Calculated properties

PET-OMAD-S (machine-learned potential) run on SrPd2As2 (space group I4/mmm), Ba substituting for Sr, 1 in 5 finished: substitution energy = 0.2 eV
GGA-PBE run on TiS (titanium monosulfide) (space group P-6m2), (11-20)-oriented surface, 8.0 Å film finished: work function = 3.6 eV
PET-OMAD-S (machine-learned potential) run on Zr4Al3 (space group Cmmm), neutral zirconium vacancy (V_Zr) (8-fold site), 28-atom cell, Al-rich finished: formation energy = 1.4 eV
GGA-PBEsol run on α-cristobalite-like carbon dioxide, antimony dopant on a carbon site (Sb_C), 12.5% Sb finished: net spin moment of the cell = 1 μB, largest spin moment on one atom = 0.141 μB
rev-vdW-DF2 run on PtPdSe2S2 (space group P2_1/c), neutral selenium antisite on the palladium site (Se_Pd), 24-atom cell finished: mean outward shift of the defect site's first shell of neighbours = 0.188 Å, largest shift of a host atom = 0.231 Å
PBE+D3(BJ) run on NbW3S5Se3 (space group Cm), neutral tungsten vacancy (V_W) (next to 5 S and 1 Se), 24-atom cell finished: mean outward shift of the defect site's first shell of neighbours = 0.019 Å, largest shift of a host atom = 0.437 Å
PBE+D3(BJ) run on WSSe (space group R3m) finished: volume = 18 Å³ per atom
RPBE run on SnGeO4 (space group I-4m2), (1 0 0)-oriented surface, 5.9 Å film finished: electron affinity = 4.8 eV
GGA-PBEsol run on In3GaAs2Sb2 (space group Pm) finished: formation energy = 0.0 eV per atom
GGA-PBE run on ZnSiN2 (space group R3m), (11-20) surface, 6.1 Å film finished: electron affinity = 4.2 eV
r²SCAN run on BaAu2 (space group P6/mmm), neutral gold vacancy (V_Au), 36-atom cell, Ba-rich finished: formation energy = -0.3 eV
GGA-PBE run on Ti4NbN5 (space group Immm), (001) surface, 22.8 Å film finished: work function = 3.0 eV
GGA-PBEsol run on BaSi6N8O (space group Cm), gallium dopant on a silicon site (Ga_Si) (next to 3 N and 1 O), 1 in 12 (remark: doubtful: it relaxed to a cell whose proportions differ from the given one's by over 8%) finished: calculated widest gap near the Fermi level = 4.095 eV, calculated gap between filled and empty levels = 0.000 eV
rev-vdW-DF2 run on GeSb2S4 (space group R3m), Al substituting for Ge, 1 in 4 finished: calculated widest gap near the Fermi level = 0.433 eV, calculated gap between filled and empty levels = 0.000 eV
GGA-PBE run on Cu3Au-type PdAu3, (1 1 1)-oriented surface, 7.1 Å film (remark: doubtful) finished: density of states within about 0.2 eV of the Fermi level = 0.267 states/eV per atom
r²SCAN run on LaNbO4 (space group I41/a), (001) surface, 8.8 Å film finished: ionization energy = 7.2 eV